## Ru(C2H5)Cl(CO)3 on Ru(0001)
rev-vdW-DF2 results
remark: a ligand is bound by another atom than usual
shortest bond from adsorbate Ru to surface Ru: 2.65 Å
shortest bond from adsorbate C to surface Ru: 2.07 Å
shortest bond from adsorbate Cl to surface Ru: 2.42 Å
longest Ru-C bond length within the adsorbate: 2.17 Å
C-C bond length within the adsorbate: 1.51 Å
longest C-O bond length within the adsorbate: 1.24 Å